Calculated properties

Calculations on a free-standing (112) film of 8 cation layers cut from tetragonal (P42/nmc) ZrO2 (indexed on a 3.6 × 3.6 × 5.2 Å cell, with 3 H2O taken up on each face per 37 Å² cell) with r2SCAN+rVV10 (remark: not checked against measurements) yield an E(parent bulk) − E(monoclinic P21/c bulk) of 60.9 meV per cation.
Calculations on a free-standing (001) slab of polar orthorhombic (Pca21) Hf0.5Zr0.5O2 with 2 cation layers (polar axis c, Hf and Zr in alternate planes, 1×2 cell, with 1 × (O²⁻ added on the positive face and O²⁻ taken off on the negative face) per 53 Å² cell, faces named by its polarization as cut) with LDA on r2SCAN+rVV10 geometries (remark: not checked against measurements) yield an E(parent bulk) − E(monoclinic P21/c bulk) of 43.9 meV per cation.
Calculations on a vacuum-separated HfO2 (112) slab containing 8 cation planes and constructed from the tetragonal structure (space group P42/nmc) (indexed on a 3.6 × 3.6 × 5.2 Å cell, with 2 × (O replaced by 2 F) on each face per 36 Å² cell) with r2SCAN on r2SCAN+rVV10 geometries (remark: not checked against measurements) yield an E(parent bulk) − E(monoclinic P21/c bulk) of 147.5 meV per cation.